DFT results

compound; symmetry; case; functional; remark; result
Lu2AsSb; R-3m; -; revTPSS; -; "density of states within about 0.2 eV of the Fermi level 0.150 states/eV per atom; mean Fermi velocity 7.275 10⁵ m/s"
AgCu4S4 (silver copper sulfide); P-3m1, trigonal; -; rSCAN; -; density of states within about 0.2 eV of the Fermi level 0.240 states/eV per atom
Pd2Rh2Cu intermetallic; Cmcm, orthorhombic; -; r2SCAN meta-GGA; -; density of states within about 0.2 eV of the Fermi level 1.525 states/eV per atom
MgHg2ZnTe4 (magnesium mercury zinc telluride); R3m, rhombohedral; -; r2SCAN meta-GGA; -; density of states within about 0.2 eV of the Fermi level 0.451 states/eV per atom
CuGe; Immm; -; HSE06 hybrid DFT; -; "density of states within about 0.2 eV of the Fermi level 0.240 states/eV per atom; mean Fermi velocity 10.56 10⁵ m/s"
Nb4InGaC2; P-6m2; -0.8% biaxial strain in the (0001) plane; DFT (PBEsol); -; "density of states within about 0.2 eV of the Fermi level 0.426 states/eV per atom; energy relative to the unstrained cell 1.804 meV/atom; mean in-plane stress, positive in tension -2.484 GPa"
PdGeSe4; P2/m, monoclinic; biaxial ε_∥ = +1%, (100) plane; r2SCAN+D3(BJ); -; "density of states within about 0.2 eV of the Fermi level 0.148 states/eV per atom; energy relative to the unstrained cell 2.218 meV/atom; mean in-plane stress, positive in tension 1.462 GPa"
Ru3GaGe2 (ruthenium gallium germanide); P6/mmm, hexagonal; -; r2SCAN meta-GGA; doubtful; density of states within about 0.2 eV of the Fermi level 1.087 states/eV per atom
CaLa2Zn6 intermetallic; P6/mmm, hexagonal; +1.5% [0001] uniaxial strain, lateral dimensions fixed; DFT (PBEsol); -; density of states within about 0.2 eV of the Fermi level 0.814 states/eV per atom
CoPd5 intermetallic; R32, rhombohedral; at a pressure of 12 GPa; MS-PBEl; -; "density of states within about 0.2 eV of the Fermi level 1.173 states/eV per atom; spin polarisation near the Fermi level -70.83 %; largest spin moment on one atom 2.299 μB"
SnTe2 (tin telluride); P63mc, hexagonal; -; r2SCAN+rVV10; -; density of states within about 0.2 eV of the Fermi level 0.343 states/eV per atom
LaPd2Sb (lanthanum palladium antimonide); Fm-3m, cubic; -; r2SCAN meta-GGA; -; "density of states within about 0.2 eV of the Fermi level 0.318 states/eV per atom; mean Fermi velocity 5.304 10⁵ m/s"